MgCdSe2 (space group P3m1) was studied in PBEsol, where its mean electron effective mass equals 0.12 m_e. Within WC, Ti3MoAl2N2 (space group P3m1) is found to have a density of states within about 0.2 eV of the Fermi level of 0.430 states/eV per atom.